According to PET-OMat-S+D3(BJ) (machine-learned potential), NaNdS2 (R-3m, rhombohedral) (biaxially strained by +1% in the (0001) plane) has an E(ε) − E(0) of 1.565 meV atom⁻¹ and an average in-plane stress (tensile positive) of 1.059 GPa.

At the LDA level, cadmium metaarsenate (P-31m, trigonal) (biaxially strained by -1.5% in the (0001) plane) shows an E(ε) − E(0) of 6.503 meV atom⁻¹ and an average in-plane stress (tensile positive) of -6.362 GPa.

At the PET-MAD-S 1.6+D3(BJ) (machine-learned potential) level, Sr2SeSO2 (Cc, monoclinic) (biaxially strained by +3% in the (001) plane) shows an E(ε) − E(0) of 13.90 meV atom⁻¹ and an average in-plane stress (tensile positive) of 3.319 GPa.

At the PBE+D3(BJ) level, niobium oxide diiodide (C2, monoclinic) (-3% strain along [001], no Poisson relaxation) shows an E(ε) − E(0) of 7.527 meV atom⁻¹ and an applied uniaxial stress (σ > 0 for tension) of -3.108 GPa.